DFT results

r2SCAN predicts that amorphous gallium zinc oxide (1:5 Ga:Zn) with one O replaced by F (charge state +1, fluoride ion, F–Zn bond lengths 2.04, 2.13 and 2.15 Å) (remark: a learned potential made the glass) has a maximum harmonic wavenumber ν̃_max of the defect atoms, host held fixed of 317 cm-1 and a Bader charge q_Bader of that F of -0.79 e.

HSE06 gives the Zn-Zn pair (Zn_Al–Zn_Al) in wurtzite AlN (charge +1, spin 3/2, about Cs symmetry, nucleus: Al with 4 N at 1.88 to 1.89 Å, 3.73 Å from the atom with the most spin, mean of 2 alike) (remark: rough, as it's sensitive to the k-mesh; the isotropic part lacks core polarization) an a_iso(²⁷Al) of -6.55 MHz and a ²⁷Al dipolar hyperfine coupling b (A∥ = a_iso + 2b) of 0.64 MHz.